{"formula": "Na2Sr2MnTe4", "sg": "P42/mmc", "xc": "r²SCAN", "calculated smallest direct gap [eV]": 2.22}
{"formula": "ordered Rb0.5Na0.5InTe2", "sg": "P4/mcc", "xc": "HSE", "calculated smallest direct gap [eV]": 1.71}
{"formula": "Cu2B6S3", "sg": "F4132", "case": "no spin", "xc": "r2SCANh", "calculated smallest direct gap [eV]": 1.93, "density [g/cm3]": 3.54}
{"formula": "LuInO3", "sg": "Pnma", "xc": "HSE", "calculated smallest direct gap [eV]": 4.11}